Within DD-PBE0 on HSE06 geometries, a Ge–vacancy defect pair (Ge_Si–V_N) in β-silicon nitride in P6_3/m, #176 (charge -2, spin 1/2, on the N site with 3 Si at a mean 1.74 Å, about Cs symmetry, nucleus: N with 2 Si at 1.69 to 1.72 Å and 1 Ge at 2.01 Å, 2.01 Å from the atom with the most spin) is found to have an isotropic part of the nitrogen-14 hyperfine tensor of -4.08 MHz, a ¹⁴N anisotropic hyperfine constant b (A∥ = a + 2b) of -0.27 MHz, a quadrupolar coupling constant CQ for nitrogen-14 of -2.97 MHz and a Voronoi atomic spin population ρ of -0.006 electrons.